First-principles data

Within PBE, orthorhombic Fe₃Co₂Pt [#74] (-0.5% biaxial strain parallel to (001)) is found to have a longest distance from Co to its first shell of neighbours of 2.821 Å and a strain normal to the (001) plane of 0.516 %.

Within r2SCAN, hexagonal Ga₂SbCl [#187] is found to have a calculated band gap of 0.00 eV.